Calculated properties

Calculations on bismuth aluminum oxide (BiAlO3) [No. 160] (+3% biaxial strain in the (0001) plane) with r²SCAN yield a harmonic mean of the directional hole effective masses of 1.400 mₑ, an E_strain of 22.06 meV per atom and an avg. in-plane stress (+ = tension) of 10.35 GPa. With LDA, we obtain for rhombohedral potassium metaniobate (+1% biaxial strain in the (0001) plane) (remark: doubtful) a harmonic mean of the directional hole effective masses of 1.570 mₑ. With r²SCAN, we obtain for scandium gold titanium oxide (ScAuTi2O6) [No. 121] (remark: doubtful) a harmonic mean of the directional hole effective masses of 1.159 mₑ. With r²SCAN, we obtain for NaBaTiBiO6 [No. 216] (remark: doubtful) a harmonic mean of the directional hole effective masses of 1.327 mₑ. With GGA-PBEsol, we obtain for B1 strontium monosulfide (at 1.5 GPa) a harmonic mean of the directional hole effective masses of 0.494 mₑ. Calculations on ordered Mg0.5Cd0.25Zn0.25O [No. 6] with AM05 yield a harmonic mean of the directional hole effective masses of 0.835 mₑ, a shear modulus (VRH average) of 34.62 GPa, a VRH Young's modulus of 94.69 GPa, a VRH Poisson's ratio of 0.368 and a longitudinal acoustic velocity (polycrystalline average) of 5.966 km/s. With r2SCAN+D4, we obtain for magnesium aluminum oxide (Mg3Al2O6) [No. 160] (+0.8% biaxial strain in the (0001) plane) (remark: doubtful) a harmonic mean of the directional hole effective masses of 2.482 mₑ. With GGA-PBE, we obtain for ordered Ge1.5Si1.5N4 [No. 146] (remark: doubtful) a harmonic mean of the directional hole effective masses of 1.479 mₑ. With r²SCAN, we obtain for CaCd2P2 [P-3m1] (at 6 GPa) a harmonic mean of the directional hole effective masses of 0.218 mₑ. With LDA, we obtain for ceria (cerium(IV) oxide) [No. 225] (+2% biaxial strain in the (111) plane) (remark: doubtful) a harmonic mean of the directional hole effective masses of 1.382 mₑ. Calculations on InAlPAs [Pmm2] (+1.5% shear strain between [100] and [001]) with GGA-PBEsol yield a harmonic mean of the directional hole effective masses of 0.181 mₑ, an E_strain of 0.768 meV per atom and a shear stress σ_s of 0.690 GPa. Calculations on lanthanum(III) oxide [No. 60] with GGA-PBEsol (remark: doubtful) yield a harmonic mean of the directional hole effective masses of 1.712 mₑ. Calculations on ordered ZnS0.6Se0.4 [No. 160] with GGA-PBEsol yield a harmonic mean of the directional hole effective masses of 0.326 mₑ. Calculations on PbZnSSe [Pmm2] with r²SCAN yield a harmonic mean of the directional hole effective masses of 0.547 mₑ. Calculations on matlockite-type BaFI with r²SCAN (remark: doubtful) yield a harmonic mean of the directional hole effective masses of 1.020 mₑ. With GGA-PBE, we obtain for Zn3GeSSe2Te [No. 6] a harmonic mean of the directional hole effective masses of 0.558 mₑ. With GGA-PBE, we obtain for a 2D slab of ordered W0.5Mo0.5Se2 (+2% biaxial strain in its plane) a harmonic mean of the directional hole effective masses of 0.509 mₑ, an E_strain of 10.04 meV per atom and an average in-plane stress (tensile positive) of 2.553 N/m. Calculations on ordered AlSe0.75S0.25 [No. 156] with r2SCAN+D4 yield a harmonic mean of the directional hole effective masses of 0.571 mₑ. Calculations on gamma-gallium monoselenide (+1.2% biaxial strain in the (0001) plane) with r2SCAN+D3(BJ) yield a harmonic mean of the directional hole effective masses of 0.285 mₑ, an E_strain of 2.549 meV per atom and an avg. in-plane stress (+ = tension) of 1.419 GPa. When GaSe (phase not stated) is measured, the hole mass is 0.5 m_e (density-of-states, approximate value, p-type, Hall constant). Calculations on YInN2 [R-3m] with LDA yield a harmonic mean of the directional hole effective masses of 0.612 mₑ. With LDA, we obtain for zirconium(IV) iodide [No. 215] (+2% biaxial strain in the (001) plane) (remark: doubtful) a harmonic mean of the directional hole effective masses of 1.000 mₑ. Calculations on InSc2AlO6 [R3] (+1.5% biaxial strain in the (0001) plane) with GGA-PBEsol yield a harmonic mean of the directional hole effective masses of 1.096 mₑ and an avg. in-plane stress (+ = tension) of 5.571 GPa. With GGA-PBE, we obtain for ordered Sr0.5Ca0.5TiO3 [No. 63] (remark: doubtful) a harmonic mean of the directional hole effective masses of 1.669 mₑ. Calculations on CsBiF4 [R-3m] with LDA yield a harmonic mean of the directional hole effective masses of 1.677 mₑ. With GGA-PBEsol, we obtain for ordered AlP0.75Sb0.25 [No. 8] (+2.4% shear strain between [010] and [001]) (remark: doubtful) a harmonic mean of the directional hole effective masses of 0.281 mₑ. Calculations on YScAlN3 [Imm2] with GGA-PBE yield a harmonic mean of the directional hole effective masses of 0.388 mₑ. With GGA-PBEsol, we obtain for cubic barium titanium oxide (-3% biaxial strain in the (001) plane) (remark: doubtful) a harmonic mean of the directional hole effective masses of 1.134 mₑ. Calculations on delafossite copper tantalum nitride [No. 166] (+1.6% biaxial strain in the (10-10) plane, other dimensions held) with GLLB-SC yield a harmonic mean of the directional hole effective masses of 0.420 mₑ. Calculations on ordered InCl0.5Br0.5 [No. 123] with WC yield a harmonic mean of the directional hole effective masses of 0.253 mₑ, a shear modulus (VRH average) of 10.28 GPa, a VRH Young's modulus of 27.82 GPa, a single-crystal elastic constant C11 of 44.21 GPa and a single-crystal elastic constant C12 of 25.45 GPa. Calculations on PbZrO3 [Amm2] with LDA yield a harmonic mean of the directional hole effective masses of 0.540 mₑ. With GGA-PBEsol, we obtain for yttrium gallium aluminum nitride (YGa2Al3N6) [No. 156] (+3% biaxial strain in the (11-20) plane, other dimensions held) a harmonic mean of the directional hole effective masses of 0.498 mₑ. With GGA-PBEsol, we obtain for barium strontium zirconium oxide (BaSr2Zr3O9) [No. 164] (remark: doubtful) a harmonic mean of the directional hole effective masses of 1.237 mₑ.